Al1 Ga1 Mg1 O4 (space group Imma), +1.5% (001) biaxial strain
functional: HSE06@PBE
calculated band gap: 5.52 eV

Ga2 Se1 Te1, sheet
functional: r2SCAN
remark: doubtful
E<sub>vac</sub> − E<sub>CBM</sub>: 4.23 eV

Al1 Cu2 O4 Sc1 (space group P2/m)
functional: PBE
calculated band gap: 1.95 eV

Ga4 S2 Se1 Te1 (space group P3m1)
functional: rSCAN
calculated direct band gap: 0.666 eV